Compound, Symmetry, Case, Theory, Remark, E_vac − E_CBM [eV], observed
ordered In₀.₅Al₀.₅N, Pmc2₁, "(0 1 0) slab, film thickness 5.8 Å", PBE0@PBE, -, 3.53, -
In2SeS, P3m1, "sheet, 3 layers", optB88-vdW, doubtful, 5.10, -
2H-WSSe, -, "atomically thin sheet, 2-layer", rev-vdW-DF2, doubtful, 3.44, -
GaAlP2, Pmc21, "(010) surface, 13.3 Å film", GGA-PBEsol, -, 3.92, -
Al3 As1 N2, Imm2, "(1 0 0) slab, film thickness 4.9 Å", GGA-PBEsol, -, 4.20, -
CdSe, -, "(110) film, about 9 Å thick", GGA-PBE, -, 4.37, -
rock-salt LiCl, -, "(1 1 0) slab, film thickness 14.6 Å", GGA-PBE, -, 1.60, -
antifluorite Li2S, Fm-3m, "(111) surface, 6.6 Å film", TPSS, -, 1.03, -
Li1 Nb1 O2, P6₃/mmc, "(112̄0) slab, film thickness 7.3 Å", HSE06@PBE, -, 2.29, -
TiGeO4, Pmn21, "(100) surface, 7.3 Å film", LDA+U, -, 4.34, -
orthorhombic ZnSiN₂, -, "(1 0 0) slab, film thickness 10.5 Å", DFT-LDA, -, 3.46, -
ordered Cd₀.₅Zn₀.₅Se, P3m1, "(112̄0) slab, film thickness 8.3 Å", r2SCAN meta-GGA, -, 3.90, -
RbLiS, P4/nmm, "(100) surface, 8.7 Å film", GGA-PBEsol, -, 1.53, -
O2 Si1, C222₁, "(1 1 0) slab, film thickness 4.3 Å", PBE0@PBE, -, 1.87, "O2 Si1 (amorphous): electron affinity 0.9 eV (300 K, approximate)"
Cd1 Te1, -, "(101̄0)-cut slab, ~12 Å thick", GGA-PBE, -, 4.13, -
HfTiO4, Pmn21, "(100) surface, 7.8 Å film", GGA-PBE, -, 3.57, -
cubic SrF2, Fm-3m, "(110) surface, 10.2 Å film", PBE0@PBE, -, 0.49, -
As1 Ga1, -, "(1 1 0) slab, film thickness 22.0 Å", SCAN, -, 4.08, "electron affinity 4.07 eV (single crystal, (110) face, photoelectric threshold minus gap)"
La1 O1 Sb1 Zn1, -, "(100)-cut slab, thickness: approx. 8 Å, indexing: ordered cell, substitution: P for outermost Sb", GGA-PBEsol, -, 2.21, -
ordered Si₁.₅Ge₀.₅C, Imm2, "(1 0 0) slab, film thickness 7.8 Å", GGA-PBE, -, 5.05, -
O4 P1 Sc1, I4̄, "(1 0 0) slab, film thickness 8.6 Å", r2SCAN meta-GGA, -, 3.84, -
ordered CdS₀.₅Se₀.₅, R3̄m, "(112̄0) slab, film thickness 7.9 Å", GGA-PBE, -, 4.93, -
In1 Te1, R3m, "atomically thin sheet, 1-layer slab", PBE+D3(BJ), -, 3.86, -
Li1 Na1 Se1, F4̄3m, "(1 1 0) slab, film thickness 13.8 Å", SCAN, "doubtful: the cells may differ in a second way, such as a distortion that only some of them made, so their differences needn't come from the stated change", 1.82, -
Cu2 Ge1 Se3, Cc, "(0 1 0) slab, film thickness 17.6 Å", r2SCAN meta-GGA, -, 4.78, -
MgHgZn3S5, R3m, "(11-20) surface, 3.9 Å film", PBE+D3, -, 3.16, -
ordered W₀.₅Mo₀.₅O₂, Cm, "atomically thin sheet, 2-layer", DFT-LDA, -, 5.77, -
HfO2, Pca21, "(100) surface, 7.9 Å film", PW91, -, 3.05, HfO2 (phase not stated): electron affinity 2.7 eV
Cl3 Cr1, -, atomically thin sheet, revPBE, -, 4.90, -
ordered AlP₀.₈As₀.₂, R3m, "(112̄0) slab, film thickness 5.9 Å", DFT-LDA, -, 5.46, -
GaInSb2, P3m1, "(11-20) surface, 4.4 Å film", GGA-PBE, -, 3.78, -
Ca2 Ge1, Pnma, "(0 1 0) slab, film thickness 9.6 Å", r2SCAN meta-GGA, -, 2.63, -